{"compound": "W2S3Se", "system": "two-dimensional (2D) nanosheet, +4% uniaxial strain along the shortest lattice vector, other dimensions fixed", "method": "GGA-PBE", "remark": "doubtful", "ionization energy [eV]": 5.28}
{"compound": "orthorhombic Pb3VN3", "space_group": "Cmcm, no. 63", "method": "GGA-PBEsol", "calculated band gap [eV]": 0.00}